Within ωB97M-V//PBE0-D3(BJ), gaseous Co(iPr-fmd)2 (iPr-fmd: N,N'-diisopropylformamidinato) is found to have a ground-state spin multiplicity of 4.

gaseous VCl3I was studied in ωB97M-V//PBE0-D3(BJ), where its ground-state spin multiplicity equals 2.

gaseous Fe(dmap)3 (dmap: 1-dimethylamino-2-propoxo) was studied in ωB97M-V//PBE0-D3(BJ), where its ground-state spin multiplicity equals 6.

Within ωB97M-V//ωB97X-D3(BJ), gaseous CrBr⁻ (anion of: chromium monobromide) (remark: a ground state's spin is unsure) is found to have a ground-state spin multiplicity of 7.

Within ωB97M-V//PBE0-D3(BJ), gaseous CrCp(CO)2(NO) is found to have a ground-state spin multiplicity of 1.

Within ωB97M-V//ωB97X-D3(BJ), gaseous IrCl4⁺ (cation of: iridium tetrachloride) is found to have a ground-state spin multiplicity of 1.

Within ωB97M-V//PBE0-D3(BJ), gaseous Ni(C5Me5)2 is found to have a ground-state spin multiplicity of 3.

gaseous ReI2 was studied in ωB97M-V//PBE0-D3(BJ), where its ground-state spin multiplicity equals 6.

Within ωB97M-V//ωB97X-D3(BJ), gaseous HfCl2(NMe2)⁺ (cation of: dichloro(dimethylamido)hafnium) is found to have a ground-state spin multiplicity of 1.

Within ωB97M-V//ωB97X-D3(BJ), gaseous Mo(HCOO)(OH)Br2 is found to have a ground-state spin multiplicity of 3.

Within ωB97M-V//ωB97X-D3(BJ), gaseous Mo(cod) (name: (1,5-cyclooctadiene)molybdenum) is found to have a ground-state spin multiplicity of 3.

Within ωB97M-V//PBE0-D3(BJ), gaseous CuMe is found to have a ground-state spin multiplicity of 1.

gaseous VO(OH) (name: hydroxooxovanadium) was studied in ωB97M-V//ωB97X-D3(BJ), where its ground-state spin multiplicity equals 3.

Within ωB97M-V//PBE0-D3(BJ), gaseous Ge(C5Me5)2 is found to have a ground-state spin multiplicity of 1.

Within ωB97M-V//ωB97X-D3(BJ), gaseous RuH2F⁻ (anion of: fluorodihydridoruthenium) is found to have a ground-state spin multiplicity of 3.

Within ωB97M-V//ωB97X-D3(BJ), gaseous RuBr3⁻ (anion of: ruthenium tribromide) is found to have a ground-state spin multiplicity of 5.

gaseous CoO(CO)3 was studied in ωB97M-V//ωB97X-D3(BJ), where its ground-state spin multiplicity equals 4.

Within ωB97M-V//ωB97X-D3(BJ), gaseous SnOI⁺ (rearranged, cation of: iodooxotin) is found to have a ground-state spin multiplicity of 1.

gaseous Cu(EtCp) was studied in ωB97M-V//PBE0-D3(BJ), where its ground-state spin multiplicity equals 1.

Within ωB97M-V//ωB97X-D3(BJ), gaseous Sr(C5Me5)⁻ (anion of: (pentamethylcyclopentadienyl)strontium) is found to have a ground-state spin multiplicity of 1.

gaseous HfCp2Me⁻ (anion of: bis(cyclopentadienyl)(methyl)hafnium) was studied in ωB97M-V//ωB97X-D3(BJ) (remark: more diffuse functions might bind the anion more), where its ground-state spin multiplicity equals 1.

Within ωB97M-V//ωB97X-D3(BJ), gaseous SiEt(OMe) (name: ethyl(methoxo)silicon) is found to have a ground-state spin multiplicity of 1.

Within ωB97M-V//ωB97X-D3(BJ), gaseous Ti(OEt)3⁺ (cation of: triethoxotitanium) is found to have a ground-state spin multiplicity of 1.

gaseous RuH(OH)F4 was studied in ωB97M-V//ωB97X-V (remark: spin-contaminated; a species has a lower, rearranged form), where its ground-state spin multiplicity equals 3.